r2SCAN+U predicts that CaInMo2O8 [I-4, #82] has a mean Bader atomic volume of calcium of 11.0 Å³, a mean Bader atomic volume of indium of 11.5 Å³, a mean Bader atomic volume of molybdenum of 10.0 Å³ and a mean Bader atomic volume of oxygen of 12.9 Å³.
r²SCAN predicts that Ni3B [Cmcm] has a mean Bader atomic volume of nickel of 9.9 Å³ and a mean Bader atomic volume of boron of 6.8 Å³.